monoclinic CrFe₁₇Ga₆ (C2) / DFT-PBEsol (remark: doubtful) / average DOS within approximately ±0.4 eV of the Fermi level 0.834 states/eV per atom / spin polarization near the Fermi level -8.84 % / maximum spin magnetic moment on a single atom 2.184 μ_B